Computed values

* O vacancy with 2 N in place of 2 O beside it near the interface of amorphous Al2O3 on ZnO(11-20), 0.5 angstroms inside the Al2O3 (amorphous) from interface 1: DFT (r2SCAN) (remark: one site in one model; shallow levels aren't counted) stable charge with the Fermi level at the VBM of ZnO 1 e, stable charge with the Fermi level at the CBM of ZnO 0.00 e